Calculated properties

At the r²SCAN level, a Se monovacancy adjacent to a N-on-Se substitution in ZnSe (charge state +1) (remark: such values missed their lab check, which had only other elements) shows an initial-state shift in Zn 2p core-electron binding energy (ΔCEBE) from its perfect-crystal value, for a single atom 1.6 Å from the defect center of 0.34 eV, a Zn 2p ΔBE (initial state, defective minus perfect crystal, 2-atom average at 2.8 Å from the defect center) of -0.15 eV, an initial-state shift in Se 3d core-electron binding energy (ΔCEBE) from its perfect-crystal value, for a single atom 3.3 Å from the defect center of 0.35 eV, a Zn 2p ΔBE (initial state, defective minus perfect crystal, 2-atom average at 3.7 Å from the defect center) of 0.83 eV, an initial-state shift in Zn 2p core-electron binding energy (ΔCEBE) from its perfect-crystal value, for a single atom 3.9 Å from the defect center of -0.19 eV and a Se 3d ΔBE (initial state, defective minus perfect crystal, 2-atom average at 4.4 Å from the defect center) of 0.15 eV. At the r²SCAN level, an Al-on-Zn substitution adjacent to an Al-on-Zn substitution in cubic ZnS (charge state 0) (remark: such values missed their lab check, which had only other elements) shows a Zn 2p ΔBE (initial state, defective minus perfect crystal, 4-atom average at 4.3 Å from the defect center) of 0.08 eV.